Calculated properties

We ran r2SCAN meta-GGA on ZrCaH₆ (Pm3̄) and found that its net magnetic moment μ is 0.0 Bohr magnetons per atom.